DFT results

With vdW-DF3-opt1, we obtain for MgCdGe2P3As in P1 (remark: doubtful: it includes the strain energy of another functional's geometry) an energy relative to the composition-weighted average of Cd2Ge2P3As and Mg2Ge2P3As in their C2 forms of -2.087 meV atom⁻¹.